Simulation summary

| Crystal | Case | Functional | Remark | Harmonic vibrational frequency [cm⁻¹] |
|---|---|---|---|---|
| OH-terminated amorphous SiO$_2$ (4.1 OH nm⁻²) | band of the rock of CH3 bonded to N (the lower in wavenumber of 2 such; one mode per cell) at the reacting site after the step (O)2Hf(NEtMe)2* + H2O → (O)2Hf(NEtMe)(OH)* + HNEtMe (earlier: Hf(NEtMe)4 binds at O-H and loses NEtMe as HNEtMe, then the grafted group loses NEtMe as HNEtMe to another O-H), cell covering 1.5 square nanometres | DFT (PBEsol) | such values missed their lab check in r2SCAN+rVV10; one small patch, and a learned potential made the glass; the product may have lower forms | 1084 |